formula; space group; case; functional; remark; result; expt.
hexagonal LaF3; P6_3/mmc, no. 194; -; HSE06 hybrid DFT; -; "mass density 5.900 g/cm^3; average nearest-neighbor distance 2.411 Å; length of lattice vector a 4.163 Å; unit-cell edge length c 7.348 Å; mean bond length between the La site and its 11 nearest neighbours 2.574 Å"; "a = 4.148, c = 7.354 Å (tysonite, hexagonal); LaF3 (P-3c1): density 5.94 g/cm³ (given as specific gravity)"
orthorhombic Ni4PtMn; Cmmm, no. 65; -; PET-OMat-S (machine-learned potential); -; "VRH shear modulus G 88.27 GPa; Young's modulus E in the Hill approximation 224.5 GPa; Poisson's ratio (Hill) 0.272; longitudinal sound speed in the polycrystalline material 5.025 km/s; polycrystalline transverse sound velocity 2.814 km/s; θ_D from elastic constants 406.9 K"; -
tetragonal CuNi6Fe; P4/mmm, no. 123; -; DFT (PBEsol); -; "c44 144.4 GPa; Poisson's ratio (Hill) 0.298; longitudinal sound speed in the polycrystalline material 6.211 km/s; polycrystalline transverse sound velocity 3.329 km/s; θ_D from elastic constants 504.3 K"; -
tetragonal AlKTe2; P4_2/m, no. 84; -1.5% (001) biaxial strain; mBJ; -; reciprocal of the direction-averaged inverse hole effective mass 1.099 m_0; -
PbMn2STe2; Imm2; -; DFT (PBEsol); not the ground state; formation energy -0.05 eV/atom; -
monoclinic C6H4N2O; P2_1/c, no. 14; under an applied pressure of 2 GPa; B1WC; -; computed minimum direct band gap 3.508 eV; -
Sr4ZnCdSi4O2S12; P-4; -; HSE06 hybrid DFT; -; "computed minimum direct band gap 4.493 eV; reciprocal of the direction-averaged inverse hole effective mass 1.285 m_0; VRH shear modulus G 16.64 GPa; Young's modulus E in the Hill approximation 44.35 GPa; c11 81.27 GPa; c12 33.82 GPa"; -
NaMnPO5; P-1; +1.5% shear strain between [001] and [010]; r2SCAN meta-GGA; doubtful; CBM effective mass 2.24 m_0; -
monoclinic Al6NiCu3Co2; Pm, no. 6; uniaxial strain ε = +1.5% along [001]; r2SCAN meta-GGA; -; "average DOS within approximately ±0.4 eV of the Fermi level 0.360 states/eV per atom; E_strain 1.788 meV per atom; σ (uniaxial, tension positive) 3.365 GPa"; -
orthorhombic SnAl5Sr4; Amm2, no. 38; -; rMS-RPBEl; -; average DOS within approximately ±0.2 eV of the Fermi level 0.421 states/eV per atom; -
cubic InYb3C; Pm-3m, no. 221; -; BEEF-vdW; -; average DOS within approximately ±0.2 eV of the Fermi level 1.522 states/eV per atom; -
tetragonal Ir2SrP2; I4/mmm, no. 139; -; optB88-vdW; -; average DOS within approximately ±0.2 eV of the Fermi level 0.397 states/eV per atom; -
rhombohedral NiCo3Pt; R3m, no. 160; uniaxial strain ε = +1.5% along [010]; r2SCAN meta-GGA; -; total magnetic moment per atom 1.31 μB/atom; -
rhombohedral Al2MgSiO6; R-3, no. 148; -; MACE-MPA-0 (machine-learned potential); -; "VRH shear modulus G 131.5 GPa; Young's modulus E in the Hill approximation 323.4 GPa; c11 422.0 GPa; c12 124.8 GPa; c13 72.51 GPa; c33 414.1 GPa"; -
LaTlInAsSe4; P2/m; -; TM; -; volume 28.0 Å3/atom; -
monoclinic Be2Ge2P3As; C2, no. 5; -; DFT-LDA; -; volume 17.5 Å3/atom; -